Computed values

With LAK on r2SCAN geometries, we obtain for an O atom (bonded to 3 Ga at 1.84 to 1.98 Å) (the lower in coupling of 2 such) in amorphous Ga₂O₃ (a-Ga₂O₃) (undefected host, quenched structure no. 5) (remark: such values missed their lab check; a learned potential made the glass) an oxygen-17 quadrupolar coupling C_Q of 4.52 MHz. With r²SCAN, we obtain for a vacancy of Hf next to interstitial H in HfO2 (Pca21) (charge -1, C1 symmetry, local vibrational mode: the 2nd highest of 3, a bend or wag of H across its bond to O) a harmonic frequency of 1032 cm-1 and an ω_harm (¹⁶O→¹⁸O, one O at 0.98 Å from defect H) of 1029 cm-1. Calculations on the surface reaction Mo(acac)2(ads) → Mo(acac)(ads) + acac(ads) on Mo(111) (acac: acetylacetonate) with RPBE//rev-vdW-DF2 (remark: an earlier saddle may be higher) yield an Ea from the adsorbed reactant of 0.37 eV. Calculations on the reaction Ti(CH3CH(CH3)O)3(CH3C(CH3)O)* → Ti(CH3CH(CH3)O)3* + CH3C(CH3)O* on Si/Ti-terminated C54-TiSi2(131) (axes a < b < c) with optB88-vdW//rev-vdW-DF2 (remark: this method puts whole depositions too far uphill) yield a ΔEr (each adsorbed species calculated separately) of -1.14 eV. Calculations on the vacancy–S complex (V_C–S_C) in 4H-CSi (most stable geometry for each charge state) with HSE06 (remark: not checked against measurements) yield a lowest principal elastic dipole moment at charge 0 (positive sign: defect expands the lattice) of -7.6 eV, a median of the three elastic dipole tensor eigenvalues for the defect with charge 0 (positive when the crystal tends to expand) of 18.9 eV and a highest principal component of the elastic dipole tensor, P_max (charge state 0, positive for expansion of the host) of 23.1 eV. Calculations on the etch step H(g) → H (on its neighbour O), with none of the surface's bonds parted, though O-Si is stretched to 2.3 Å (the first reaction of H• near the Si-O back bond of (*O)2(*S)SiF; S in place of one of the site's O neighbours) on hydroxylated (101) surface of α-cristobalite SiO₂ with 4.9 single silanol groups nm⁻² (in-plane supercell area: 1.63 nm2) with ωB97M-V//r2SCAN+rVV10 with a CCSD(T) cluster correction (remark: not checked against measurements) yield an adsorption energy of the reactant in the initial state, negative when bound of 0.03 eV. Calculations on Cr at the B position (Cr_B) in c-BN (charge 0, spin 3/2, about C2v symmetry, nucleus: B with 4 N at 1.53 to 1.58 Å, 2.66 Å from the atom with the most spin, mean of 4 alike) with DD-PBE0 on HSE06 geometries (remark: the sign means little, as η is near 1) yield a ¹¹B nuclear quadrupole coupling eQV_zz/h of -0.22 MHz. Calculations on an O atom (neighbours Zn at 1.92 Å (which has 4 O), Zn at 2.01 Å (5 O), In at 2.03 Å (6 O), In at 2.54 Å (5 O)) in non-crystalline In–Ga–Zn oxide with [In]:[Ga]:[Zn] = 2:1:3 (defect-free quenched configuration #4, spectral broadening 1 eV, measured ZnO peak used as the energy calibration standard) with r2SCAN with a full core hole (remark: such values missed their lab check; a learned potential made the glass) yield a X-ray absorption onset E_onset at the O K edge (0.25 Mb criterion) of 531.51 eV, an O K-edge absorption centroid position in the 528–548 eV window of 538.51 eV, an energy of the 1st of 2 peaks in the oxygen K-edge X-ray absorption spectrum of 533.4 eV and an absorption peak position E_peak at the O K edge (peak 2 of 2) of 537.2 eV. With DD-r2SCAN, we obtain for the Ca–Ca complex (Ca_Ga–Ca_Ga) in wurtzite GaN (P6₃mc, No. 186) (most stable geometry for each charge state) (remark: the pair may not be bound; not checked against measurements) a charge-state transition level (2-/-) referenced to the VBM of 1.58 eV, a dε(-1/-2)/dP, referenced to the VBM of 3 meV/GPa and a pressure coefficient of the energy separation from the (-1/-2) level up to the CBM of 35 meV/GPa. Calculations on the pre-reactive complex for the protonolysis reaction Hf(OH)I₃ + H₂O → Hf(OH)₂I₂ + HI in the gas phase (S = 0) with PW6B95-D3(BJ)//ωB97X-D3(BJ) (remark: not checked against measurements) yield a H_rel (298 K, separated reactants as zero) of -62.4 kJ mol⁻¹. Calculations on a free-standing (101) film of 6 cation layers cut from anatase (I41/amd) TiO2 (2×1 cell, bare, doped with 1 Si for Ti per 39 Å² cell, dopants in the second cation layer) with r2SCAN on r2SCAN+rVV10 geometries (remark: not checked against measurements) yield a solution energy (taking up α-cristobalite and giving off rutile TiO2) of 0.964 eV per Si and a Δ(E_vac,near − E_vac,far) on doping (faces near to and far from the dopants) of 0.00 eV. With r2SCAN ΔSCF on r2SCAN+rVV10 geometries, we obtain for a C atom (in C16H40N4Ta, which has no bond to the surface; bonded to N and 3 C) of reacted Ta(NtBu)(NEt2)3 (turned into C16H40N4Ta (with H from the slab, with no bond to the surface)) on H/Ru(0001) (1 ML, fcc hollow) (coverage = 0.63/nm2) (remark: not checked against measurements; other products may be lower) an initial-state part of the C 1s shift (relative to C bonded to N and 3 C in gaseous Ta(NtBu)(NEt2)3, after adding the adsorbate-free surface's work function) of 2.18 eV. With r²SCAN, we obtain for an O atom (bonded to 1 In, 1 Ga and 1 Zn; 2.02 Å from the defect) at interstitial H (charge +1; as a hydroxyl; nearest metals Ga at 2.4 Å, Zn at 2.5 Å, In at 2.6 Å, In at 3.1 Å and Zn at 3.1 Å) in a-InGaZnO₄ model prepared by cooling at 3 K/ps (remark: such values missed their lab check; a learned potential made the glass) an oxygen-17 quadrupolar coupling C_Q of 5.09 MHz and an electric field gradient asymmetry parameter of 0.28. Calculations on an ordered monolayer of the carboxylic acid C12H22O2 (R-COOH → RCOO* + ½ H2, R = undec-10-enyl) on bare (110)-oriented tantalum surface (4.35 molecules/nm², 1 per cell) with r2SCAN+rVV10 on rev-vdW-DF2 geometries (remark: this kind of calculation missed its lab check; such changes were mostly too negative; a carboxylate has bent over, and binds through its carbon too) yield a work function difference (coated minus uncoated) of -1.43 eV. With RPBE ΔSCF on r2SCAN+rVV10 geometries, we obtain for a C atom (in C2H6Al; bonded to 3 H and Al; one of 2 alike) of the adsorbed product of the step N-H* + AlMe3 → N-AlMe2* + CH4 on (111) surface of TiN with a full NH overlayer where the next nitrogen layer would lie (coverage = 1.08/nm2) (remark: not checked against measurements; an idealized termination; the product may have lower forms; the hole is probably overscreened in this small cell) a ΔBE(C 1s) vs. C bonded to 3 H and Al in AlMe3(g) (adsorbate-free surface work function added) of -3.11 eV. Calculations on the etch step (*Ge)3GeH + F2(g) → (*Ge)2GeHF + *GeF (F2 breaking the Ge-Ge back bond) on Ge(111) with a monolayer of H (one on each outermost Ge atom) (lateral cell size: 1.25 nm²) with r2SCAN+rVV10 yield a ZPE(product) − ZPE(separated reactants) of 0.05 eV. With HSE06 on r2SCAN geometries, we obtain for Al on In's site at the P core of the 30° Shockley partial in InP (F-43m) (Burgers vector 1/6⟨112⟩, line along ⟨110⟩, glide plane (111), core structure: glide set, with its core atoms paired along the line, one defect per 16.7 Å of line) (remark: the same calculation in r2SCAN missed its lab check in Si) a binding energy to the dislocation in charge state 0 (positive = attractive) of 0.15 eV. Calculations on magnesium-doped ZnS, rocksalt phase, doping level 8.33% of cation sites (stress-free, Zn₄₄Mg₄S₄₈ SQS supercell, one configuration) with HSE06 on r2SCAN+rVV10 geometries (remark: this method missed its lab check) yield a computed band gap (counting any defect levels) of 1.3 eV. With rev-vdW-DF2, we obtain for an ordered monolayer of C6H6O (R-OH → RO* + H*, R = phenyl, H* on a surface anion) on uncoated rutile-phase SnO₂(110) (3.11 molecules/nm², 2 per cell) (remark: this kind of calculation missed its lab check; sensitive to the slab's thickness) a SAM thickness (uncoated surface's top atom to molecules' top atom, H atoms excluded) of 3.4 angstrom. Calculations on a Zn atom (bonded to 3 O; to 4 O without the defect; 1.66 Å from the defect) at an O vacancy (charge 0; the missing O was bonded to 2 Ga and 1 Zn; nearest metals Ga at 1.4 Å, Zn at 1.7 Å, Ga at 1.8 Å, Zn at 3.3 Å and Ga at 3.5 Å) in a-GaZnO (Ga:Zn = 2:1) with r²SCAN (remark: such values missed their lab check; a learned potential made the glass) yield a zinc-67 quadrupolar coupling C_Q of 14.2 MHz and an electric field gradient asymmetry parameter of 0.87. With r2SCAN on HSE06 geometries, we obtain for the N–Al complex (N_O–Al_Hf) in ordered Hf₀.₅Zr₀.₅O₂ (Pc, No. 7) (polar orthorhombic phase, Hf and Zr in alternate (001) planes, charge +1, spin 1/2, on the O site with 2 Hf and 1 Zr at a mean 2.11 Å, about C1 symmetry, nucleus: Al with 4 O at 1.81 to 2.00 Å and 1 N at 1.93 Å, part of the defect, 1.93 Å from the atom with the most spin) (remark: the isotropic part lacks core polarization) a ²⁷Al isotropic hyperfine coupling constant of -35.6 MHz and a ²⁷Al dipolar hyperfine coupling b (A∥ = a_iso + 2b) of 0.65 MHz. With r²SCAN, we obtain for Si₃Ge (P-4m2) with a substitutional Bi concentration of 1.9×10²⁰/cm³ (0.521% of Si lattice sites) (ordered alloy, periodic array of neutral dopants, site beside 2 Si and 2 Ge, at the undoped r2SCAN lattice, a competing form, moved to the site beside 4 Si, site symmetry -42m) (remark: not checked against measurements) an energy relative to the favored configuration with site symmetry mm2 of 0.13 eV, an average distance from Bi to its nearest neighbors of 2.631 angstrom and a displacement Δr of Bi relative to the host lattice site of 0.00 angstrom. Calculations on Si–O bond cleavage in Si(OH)₃-OGa(OH)₂(H₂O) (gallium silicate cluster model) by HF₂⁻ in aqueous solution (explicit solvation by 3 further H2O, 1 mol dm⁻³ etchant, by an associative mechanism) with ωB97M-V/C-PCM//B3LYP-D4 (remark: this method missed its lab check; the change with temperature is unreliable; the metal has fewer neighbors than in many solids, so may react far more easily than its film; the metal may hold too few waters; forms with a further bridge, which can be much lower, were left out) yield a log10(k_Eyring/s⁻¹) per bond at 80 °C with 1 mol/L etchant of 6.7. Calculations on the reaction Mn(C2H5)* + Cl* + C2H6(g) → Mn(C2H5)2* + HCl(g) at a top Mn atom (originally bonded to 5 Cl) on (101̄4) facet of MnCl₂ (in-plane supercell area: 1.58 nm2) with r2SCAN+rVV10 (remark: not checked against measurements; a state may be metastable) yield a ΔE of ligand uptake of 2.69 eV. With HSE06, we obtain for I at the Se position (I_Se) in ordered GeSe₀.₇₅S₀.₂₅ (P1̄, No. 2) (chemically ordered alloy, 2i position bonded to 3 germanium atoms at 2.57 Å on average, referenced to the pure elemental phases) (remark: not checked against measurements) a midgap formation energy of 0.92 eV, a lowest-formation-energy charge state at midgap of 1 e, an E_f(q = +1, EF = E_VBM) of 0.19 eV and an E_f(q = -1, EF = E_VBM) of 2.85 eV. Calculations on heavily doped InAs (F-43m) with 3.12% substitution of In by Zr ([Zr] = 5.6×10²⁰ cm⁻³) (periodic array of neutral dopants, at the undoped r2SCAN+rVV10 lattice, site symmetry 222, no spin-orbit coupling) with TASK on r2SCAN geometries (remark: not checked against measurements; another form is close in energy, and other methods may prefer it; dopant states pin the Fermi level, so the carrier count is an estimate) yield a net magnetic moment per dopant of 0.93 μ_B, a μ(Zr) of 0.59 μ_B and a magnetic moment μNN on the neighbors of Zr of -0.09 μ_B. With HSE06 + one-dimensional multiphonon theory, we obtain for the H–Hf complex (Hᵢ–Hf_Al) in alpha-Al₂O₃ (total magnetic moment 1 μB for q = +1 and 0 μB for q = 0) (remark: one charge is never the lowest (negative U); such values missed their lab check badly, and real capture can be far faster) a direct multiphonon hole capture cross-section at 300 K, charge state 0 of 8e-18 cm², a direct multiphonon hole capture cross-section at 150 K, charge state 0 of 5.3e-18 cm², a direct multiphonon hole capture cross-section at 450 K, charge state 0 of 1.7e-17 cm², a direct multiphonon rate coefficient for hole capture at T = 300 K into the defect with initial charge q = 0 of 6.4e-11 cm³/s and a thermal activation energy of σp near 300 K, hole capture by the defect in charge state 0 of 0.04 eV. Calculations on the reaction N2H4(g) → N2H3* + H* (dissociative adsorption; N2H3 goes to the Al atom and H to the N atom) at two top atoms that face each other across a trough (bare Al and bare N) on clean AlN(101̄0) surface (computational cell spanning 1.23 nm^2) with HSE06-D3(BJ)//r2SCAN+rVV10 (remark: not checked against measurements) yield a pre-reaction adsorption energy (negative = energetically favorable) of -2.70 eV and an energy change on forming the product from the separated reactants of -3.32 eV. With r2SCAN on HSE06 geometries, we obtain for the S–S complex (S_O–S_O) in wurtzite OZn (charge +1, spin 1/2, about Cs symmetry, nucleus: O with 4 Zn at 1.93 to 1.99 Å, 3.36 Å from the atom with the most spin, mean of 4 alike) (remark: this charge is never the stable one; in a test radical the isotropic part was over 25% off the all-electron value) an isotropic hyperfine interaction with the oxygen-17 nucleus of -1.76 MHz and a uniaxial hyperfine constant b of the oxygen-17 nucleus (A∥ = a + 2b) of -2.66 MHz. Calculations on a Zn atom (neighbours O at 1.86, 1.96, 1.97 and 2.11 Å; nearest metal Zn at 2.68 Å; 3.55 Å from the defect) at interstitial H (charge +1; as a hydroxyl; nearest metals Ga at 2.3 Å, In at 2.6 Å, Ga at 2.8 Å, Ga at 2.8 Å and Ga at 2.9 Å) in amorphous In-Ga-Zn oxide (In:Ga:Zn = 1:2:1) with r²SCAN (remark: not checked against measurements; a learned potential made the glass; without the cell's charged background, about 0.2 eV higher per unit of positive charge; with the core hole its sign may differ) yield an initial-state ΔBE(Zn 1s) vs. the Zn mean in the defect-free film of 0.49 eV and an initial-state Zn 1s core-level binding energy shift relative to the same atom in the defect-free structure of 0.61 eV. Calculations on substitutional Sb on an Si site at the coincidence interface between Pnma NiSi(010) and bilayer graphene (substitution at the most compressed Si site, coverage one solute per 1.13 nm², 4:21 surface-cell coincidence, twist 12.6°, graphene strained 2.4%/1%) with r2SCAN+rVV10 (remark: not checked against measurements; an idealized interface, with no sites tried inside the graphene) yield an E_seg vs. substitutional solute in bulk NiSi (E_seg < 0: segregation favored) of 0.02 eV. With HISS, we obtain for a Si dangling bond (backed by two Si and one Ge, a model of the Pb1 centre) near the interface of SiO₂ on biaxially strained Si₀.₇₅Ge₀.₂₅(001) (in-plane lattice constant of Si) (1.0 Å into the Si0.75Ge0.25 from interface 1, total charge +1, reaction: Si-F → bare Si + F in a nearby bond) (remark: one path at one site in one model; the bonds that change differ from those named; the products have a lower arrangement; not checked against measurements) a relative energy of the final state, referenced to the neutral passivated site and a Si₀.₇₅Ge₀.₂₅ VBM hole of 2.25 eV.